Computed values

Crystal, Space group, Case, Method, Result
Na2CoFeO4, R-3m, -, r2SCAN+U, ρ 4.45 g/cm^3
CmSbBr6, R3, -, r2SCAN+rVV10, ρ 5.07 g/cm^3; decomposition energy (negative if stable) 36 meV per atom; cohesion energy 3.30 eV/atom
orthorhombic LaTaO4, -, -, PBEsol, PBEsol temperature derivative of pressure at constant volume and 300 K 1.37 MPa/K
Pd(OH)2, P-3m1, -, r2SCAN+rVV10, volume 9 Å³ per atom
Pd13Ga5, C2/m, -, PBE, volume 15 Å³ per atom
Fe4CoIr3, Im-3m, -, r2SCAN, ρ 13.52 g/cm^3; decomposition energy (negative if stable) 40 meV per atom; cohesion energy 5.76 eV/atom; density of states at the Fermi energy 0.80 per eV per atom
Na2RuTaO6, P21/c, element: Ru, PBEsol+U+V, average U value from linear response theory 5.69 eV; mean linear-response V (metal–ligand) 1.58 eV; d character of the VBM (PBEsol+U+V) 14 %
HfTeSe, P3m1, -, r2SCAN+rVV10, volume 28 Å³ per atom